Calculated properties

| Formula | Space group | System | Method | Remark | Surface energy [J/m2] | measured |
|---|---|---|---|---|---|---|
| trigonal ordered Zn₀.₅Hg₀.₅S₀.₅Te₀.₅(11-20) slab | P3m1, no. 156 | 4.3 Å thick film | r²SCAN | - | 0.2 | - |
| orthorhombic ordered NbAs₀.₅P₀.₅(010) slab | Imm2, no. 44 | 5.1 Å thick film | PBE+rVV10L | doubtful: it includes the strain energy of another functional's geometry | 2.7 | - |
| orthorhombic TiGeSi(110) slab | F222, no. 22 | 6.3 Å thick film | SevenNet-0 (machine-learned potential) | - | 1.1 | - |
| cubic MoCoSi(110) slab | F-43m, no. 216 | 9.8 Å thick film | GGA-PBE | - | 1.8 | - |
| tetragonal LiCu₃(100) slab | I4/mmm, no. 139 | 3.6 Å thick film | PET-MAD-S 1.6 (machine-learned potential) | - | 1.2 | - |
| rhombohedral BaCeO₂F₂(11-20) slab | R3m, no. 160 | 4.1 Å thick film | PBE+U | - | 0.4 | - |
| trigonal Pt₂Ni(0001) slab | P-3m1, no. 164 | 12.9 Å thick film | DFT-LDA | doubtful: it includes the strain energy of another functional's geometry | 1.6 | - |
| Na3ScCl6 | P21/c | (010) surface, 10.8 Å film | GGA-PBE | - | 0.2 | - |
| rhombohedral Ag₂In(11-20) slab | R-3m, no. 166 | 6.3 Å thick film | GGA-PBE | - | 0.5 | - |
| WTiO4 | Pmma | (100) surface, 3.9 Å film | DFT-LDA | doubtful: it includes the strain energy of another functional's geometry | 1.0 | - |
| orthorhombic ordered Sn₀.₅Ge₀.₅O₂(100) slab | Cmmm, no. 65 | 6.5 Å thick film | PET-OMAD-S (machine-learned potential) | - | 1.0 | - |
| hexagonal MnSb(11-20) slab | P6₃/mmc, no. 194 | 6.0 Å thick film | SevenNet-0 (machine-learned potential) | - | 0.9 | - |
| tetragonal Ti₂PtZn(110) slab | P4mm, no. 99 | 9.1 Å thick film | DFT-LDA | doubtful: it includes the strain energy of another functional's geometry | 1.8 | - |
| YScInN3 | P3m1 | (11-20) surface, 6.7 Å film | GGA-PBE | - | 1.8 | - |
| FeW3 | Fm-3m | (110) surface, 6.5 Å film | GGA-PBEsol | - | 3.2 | - |
| orthorhombic NiFe(100) slab | Pmmn, no. 59 | 7.5 Å thick film | r²SCAN | doubtful: it includes the strain energy of another functional's geometry | 2.4 | - |
| monoclinic ordered Mg₀.₅Zn₀.₅O(010) slab | C2/m, no. 12 | 7.6 Å thick film | DFT-LDA | doubtful: it includes the strain energy of another functional's geometry | 2.1 | - |
| orthorhombic Sr₂Pt₂Cd(100) slab | Immm, no. 71 | 6.8 Å thick film | GGA-PBE | doubtful: it includes the strain energy of another functional's geometry | 0.7 | - |
| LaYO3 | R32 | (10-10) surface, 3.5 Å film | WC | doubtful: it includes the strain energy of another functional's geometry | 0.8 | - |
| monoclinic Hg₂P₃Cl(001) slab | C2/c, no. 15 | 15.0 Å thick film | GGA-PBE | doubtful: it includes the strain energy of another functional's geometry | 0.6 | - |
| tetragonal ordered K₀.₄Na₀.₆Cl(100) slab | I4/mmm, no. 139 | 8.4 Å thick film | PBE+D3 | doubtful: it includes the strain energy of another functional's geometry | 0.4 | - |
| cubic W(110) slab | Im-3m, no. 229 | 17.9 Å thick film | EAM (force field) | - | 2.3 | W (Im-3m): mean surface energy 2.8 J/m² (solid-vapor surface) |
| Th2S3-type Ti2O3 | Pnma | (100) surface, 3.9 Å film | MACE-MPA-0 (machine-learned potential) | - | 0.7 | - |
| hexagonal CsNiCl₃(11-20) slab | P6₃/mmc, no. 194 | 10.6 Å thick film | vdW-DF2 | doubtful: it includes the strain energy of another functional's geometry | 0.4 | - |